lithium antimonide (Li$_3$Sb) (space group Fm$\bar{3}$m), +0.8% strain applied along the [110] axis
functional: DFT (PBE)
harmonic mean of the directional hole effective masses: 0.281 m0

B$_2$NAs (space group P$\bar{4}$m2), (001) biaxial strain, ε = +1%
functional: DFT (PBEsol)
mean atomic volume: 10 Å³/atom

cubic Laves phase LaAl2 (space group Fd-3m)
functional: DFT (PBE)
electronic density of states near the Fermi level (within about 0.2 eV): 0.637 states/eV per atom

Al$_3$N$_2$Sb (space group P3m1)
functional: DFT (PBEsol)
ρλ product along [001]: 143.2 10⁻¹⁶ Ω m²